Simulation summary

Calculations on the neutral V_Zr defect (4-fold site) in Zr6SnBi2 (P31m, trigonal) (27-atom cell, from the pure elements) with r²SCAN+SOC (remark: doubtful: it includes the strain energy of another functional's geometry) yield an E_form of 0.86 eV.
Calculations on the neutral V_Cu defect (site 1 of 2) in Ag3Cu4 (R3, rhombohedral) (28-atom cell, Ag-rich) with DFT (r2SCAN) yield an E_form of 1.00 eV.
With HSE06+D3(BJ), we obtain for the neutral V_S defect (next to 1 Sb) in HSbS2 (P-1, triclinic) (32-atom cell, from the pure elements) (remark: doubtful: it includes the strain energy of another functional's geometry) an E_form of 1.51 eV.
Calculations on the neutral C_i defect in FeIr2 (C2/c, monoclinic) (48-atom cell, Fe-rich) with DFT (r2SCAN) yield an E_form of 1.94 eV.
Calculations on the neutral Vac_K defect in K2VFCl4 (P4/mmm, tetragonal) (32-atom cell, from the pure elements) with r²SCAN+rVV10 (remark: doubtful: it includes the strain energy of another functional's geometry) yield an E_form of 3.97 eV.
With DFT (r2SCAN), we obtain for the neutral V_Si defect (next to 2 Hf, 4 Pt and 2 Si) in HfMoPt4Si6 (Pm, monoclinic) (24-atom cell, from the pure elements) an E_form of 1.95 eV.
Calculations on a neutral Y-on-Ag antisite in YAgAl (P-6m2) (36-atom cell, from the pure elements) with AM05 (remark: doubtful: it includes the strain energy of another functional's geometry) yield an E_form of 1.31 eV.
With rVV10, we obtain for the neutral Pb_Sn defect in Mg2PbSnSe4 (Pmm2, orthorhombic) (32-atom cell, from the pure elements) (remark: doubtful: it includes the strain energy of another functional's geometry) an E_form of -0.18 eV.
Calculations on the neutral In_As defect (site 3 of 5) in ordered In0.875Al0.125As0.625Sb0.375 (Pm, monoclinic) (32-atom cell, from the pure elements) with r²SCAN+D3(BJ)-ATM (remark: doubtful: it includes the strain energy of another functional's geometry) yield an E_form of 2.02 eV.
Calculations on the neutral B_i defect in Ba2La4Sb3O2 (I4/mmm, tetragonal) (33-atom cell, from the pure elements) with r²SCAN+D3(BJ) yield an E_form of 1.71 eV.
With optPBE-vdW, we obtain for the neutral Sn_i defect in Rh2ZnSn4 (R-3m, rhombohedral) (28-atom cell, from the pure elements) (remark: doubtful: it includes the strain energy of another functional's geometry) an E_form of 1.56 eV.
Calculations on the neutral H_i defect in Rh3Al4 (R-3m, rhombohedral) (28-atom cell, Rh-rich) with PET-MAD-S 1.6 (machine-learned potential) yield an E_form of 0.19 eV.